{"compound": "CrB-type NiB", "system": "carbon at the boron position (CB), 25% C", "method": "LDA", "DOS within ~0.4 eV of E_F [states/eV per atom]": 0.434}
{"compound": "Mn-Zn-Ga compound Mn₂ZnGa", "space_group": "P4/mmm", "system": "neutral missing gallium atom (VGa), 32-atom cell", "method": "r2SCAN", "DOS within ~0.4 eV of E_F [states/eV per atom]": 0.604, "spin polarisation near the Fermi level [%]": -41.03, "net spin magnetization integrated over the cell [μB]": 53.03, "maximum local spin moment [μB]": 3.579}